r2SCAN+D3 run on SrAlSiH (P-3m1) finished: cell volume per atom = 19.0 Å³/atom
r²SCAN run on LiAlBr4 (I-4) finished: highest zone-centre vibrational wavenumber excluding the longitudinal-optical (LO) shift = 396 1/cm, position of the strongest Raman peak between 120 and 400 cm⁻¹ = 206 1/cm, dS/dΩ of the strongest Raman line within 120–400 cm⁻¹ = 111.8 10⁻⁹ per cm and steradian, total Raman scattering efficiency in the 120–400 cm⁻¹ range (excluding LO modes) = 119.4 10⁻⁹ per cm and steradian, integrated intensity of the strongest Raman peak between 120 and 400 cm⁻¹ relative to the whole spectrum = 41 %
r2SCAN+rVV10 run on Hf2NbIn (P4/mmm) finished: ΔHf = -0.19 eV per atom
r2SCAN+rVV10 run on CsSrPS4 (Pnma) finished: ΔHf = -1.41 eV per atom
r2SCAN+rVV10 run on GeIr2Se2S (P21) finished: cell volume per atom = 17.1 Å³/atom
r2SCAN, for the best-conducting or the mean polarisation run on LiPt2Ga4 (R-3m) (remark: above a zero of ε1 at 2.63 eV that is too damped to count) finished: lowest plasmon energy for the most conductive or the average polarisation = 14.57 eV
r2SCAN+rVV10, from the Fermi surface run on La4H11 (I4/mmm) finished: average plasma frequency = 2.19 eV
r2SCAN+rVV10 run on calcite-type InBO3 (R-3c) finished: crystallographic density Dx = 5.54 g cm⁻³, energy relative to competing phases = -93 meV per atom, cohesive energy (E_coh) = 5.84 eV per atom
r2SCAN+rVV10 run on RhBi2 (C2/m) finished: calculated band gap = 0.00 eV [experiment: RhBi2 (phase not stated): band gap = 0 eV (a metal, no gap)]
r2SCAN+rVV10 run on RbCuAu2 (P6/mmm) finished: cell volume per atom = 27.1 Å³/atom
r2SCAN+D4 run on TaO2I (Cmcm) finished: ΔHf = -2.38 eV per atom
rev-vdW-DF2 run on HgTaS2 (Pmc21) finished: calculated band gap = 0.00 eV
r2SCAN+rVV10 run on Ac2Os2I (P-6m2) (remark: the magnetic order is undecided) finished: max. atomic moment = 0.30 μB, magnetization = 0.08 T, modulus of the electron spin polarization P(EF) = 14 %, energy change from FM to the most stable non-FM ordering = 0.0 meV per magnetic atom
PBEsol, quasi-harmonic to first order run on Ti2MoSn (Cmcm) finished: orientationally averaged linear TEC α at T = 300 K (GGA-PBEsol) = 8.2 ×10⁻⁶ K⁻¹, average αL (PBEsol, 300–1000 K) = 8.7 ×10⁻⁶ K⁻¹, thermodynamic Gruneisen parameter γth from PBEsol at T = 300 K = 1.59
r2SCAN, for the best-conducting or the mean polarisation run on K3Au5Cd2 (Cmmm) finished: lowest plasmon energy for the most conductive or the average polarisation = 6.02 eV
r²SCAN run on KNi3Sn5 (P6/mmm) finished: magnetic moment per atom = 0.00 μB per atom
r²SCAN run on Cs2NaAlAs2 (Ibam) finished: electronic dielectric permittivity εel (r2SCAN meta-GGA) = 6.10
LDA run on LiMgI3 (R3) finished: TD-DFT optical penetration depth δp at λ = 30.4 nm = 666.5 nm, TD-DFT optical penetration depth δp at λ = 58.4 nm = 30.8 nm, reflectance at a wavelength of 30.4 nm from time-dependent density functional theory = 0.03 %, reflectance at a wavelength of 58.4 nm from time-dependent density functional theory = 3.1 %, ratio of the absorption depth at 30.4 nm to that at 58.4 nm = 21.7
r²SCAN run on VNiSb (P63/mmc) finished: ΔHf = -0.18 eV per atom
LDA run on AlMoO4 (C2/m) finished: cell volume per atom = 9.6 Å³/atom
HSE run on K2LaYO4 (C2/m) finished: calculated Eg^dir = 5.22 eV
the Bethe-Salpeter equation (on r2SCAN's bands, from G0W0's gap) run on AgReO4 (I41/a) finished: calculated lowest dipole-allowed excitonic transition energy (using the G_0W_0 gap) = 3.68 eV
r2SCAN+rVV10 run on Li2SnF4 (C2/m) finished: ΔHf = -2.80 eV per atom
r2SCAN+rVV10 run on Ag2AlBSe4 (I-4) finished: ΔHf = -0.41 eV per atom